Computed values

A surface Co atom (bonded to 9 Co, and to O and C of the adsorbate; 0.1 Å above the adsorbate-free surface's top heavy atom) beside the adsorbed product of the step OMe* → O* + CH3* (earlier: OMe is adsorbed alone) on bare Co(0001) (coverage 1.19 per nm²) was studied in RPBE ΔSCF on r2SCAN+rVV10 geometries (remark: the product may have lower forms; about the mean of a spin-split line), where its core-level Co 2p3/2 binding-energy shift (relative to the substrate's own line) equals -0.04 eV.